First-principles data

At the PBEsol+D3(BJ) level, Cd4TeS3 (#215) (remark: doubtful: it includes the strain energy of another functional's geometry) shows an enthalpy of mixing ΔH_mix from the F-43m end members CdS and CdTe of 29.53 meV atom⁻¹.